## capacitor stack at 0 V (film: wurtzite Ga0.67Sc0.33N (0001), both electrodes: W-terminated WN (0001)), 8 cation planes thick, ordered alloy with zigzag chains of the rarer cation, NiAs-type WN strained to fit the film, single domain
RPBE on r²SCAN+rVV10 geometries results
remark: not checked against measurements; an interface reacted
out-of-plane internal field E_int in the film (positive if parallel to the polarization): 0.0 MV/cm